Calculated properties

Compound & System & Functional & Remark & Result \\
\hline
adsorbed HCl on Si(110):H with every surface Si site bearing one H & undissociated, 0.80 molecules/nm² & r²SCAN+rVV10 & - & adsorbate net charge from Bader analysis -0.02 e; VL shift upon adsorption 0.29 eV \\
Mo(C2H5)I3 adsorbed on Mo(110) & - & rev-vdW-DF2 & some starts fell apart, so it may be short-lived & q$_{ads}$ (Bader) -1.06 e; work function shift on adsorption at 1 adsorbate per 1.12 nm² -0.99 eV; highest harmonic vibrational frequency of the adsorbate 3029 1/cm \\
CF$_4$ at the β-Si$_3$N$_4$(0001) surface with F and NH densities of 6.0 and 6.0 per nm² & undissociated, 0.67 molecules/nm² & r²SCAN+rVV10 & - & adsorbate net charge from Bader analysis -0.01 e; VL shift upon adsorption -0.08 eV \\
CCHCHC(CC)CC adsorbed on Ru(10-11) & - & rev-vdW-DF2 & - & q$_{ads}$ (Bader) -1.99 e; work function shift on adsorption at 1 adsorbate per 0.93 nm² -0.36 eV; highest harmonic vibrational frequency of the adsorbate 3057 1/cm \\